DFT results

* ordered TiTa0.5Nb0.5C2 (P4mm): PBEsol density of states within about 0.2 eV of the Fermi level 0.267 states/eV per atom, shear modulus (Hill average) 217.8 GPa, Young's modulus (Hill average) 525.8 GPa, elastic constant C11 586.8 GPa, elastic constant C12 201.4 GPa, elastic constant C13 117.9 GPa
* AgAu (Pmma), on the lattice of PdAu: PBEsol density of states within about 0.2 eV of the Fermi level 0.244 states/eV per atom, mean Fermi velocity 12.12 10⁵ m/s
* YSc2InN (P4/mmm), -0.75% uniaxial strain along [110]: r2SCAN density of states within about 0.2 eV of the Fermi level 0.471 states/eV per atom, energy relative to the unstrained cell 0.738 meV/atom, uniaxial stress, positive in tension -1.672 GPa
* MgNbZn2 (Fm-3m): TPSS density of states within about 0.2 eV of the Fermi level 0.963 states/eV per atom, mean Fermi velocity 2.872 10⁵ m/s
* Ti4Ta4CrMo (P-1), -3.6% biaxial strain in the (001) plane: SOGGA11 density of states within about 0.2 eV of the Fermi level 1.390 states/eV per atom, energy relative to the unstrained cell 35.46 meV/atom, mean in-plane stress, positive in tension -8.907 GPa
* HfZrLiAg (P4mm): HISS density of states within about 0.2 eV of the Fermi level 0.387 states/eV per atom
* Sn2TaS3Te3 (P3m1): r2SCAN-L density of states within about 0.2 eV of the Fermi level 0.558 states/eV per atom
* LuZrPSe (R3m): HSE06 density of states within about 0.2 eV of the Fermi level 0.204 states/eV per atom, mean Fermi velocity 4.101 10⁵ m/s
* HfIr2Ga (I4/mmm): vdW-DF-cx density of states within about 0.2 eV of the Fermi level 0.224 states/eV per atom, mean Fermi velocity 8.785 10⁵ m/s
* NbAl (Cmcm): HSEsol density of states within about 0.2 eV of the Fermi level 0.223 states/eV per atom, mean Fermi velocity 5.755 10⁵ m/s
* MgRh2CuB (P4/mmm): r2SCAN (remark: doubtful) density of states within about 0.2 eV of the Fermi level 0.095 states/eV per atom
* SrSe4 (Cmmm): r2SCAN density of states within about 0.2 eV of the Fermi level 0.506 states/eV per atom